Simulation summary

* WSSe, 2D sheet, two layers, parallel, S over W: PBE+D3(BJ) (remark: doubtful) conduction band minimum below the vacuum level 3.3 eV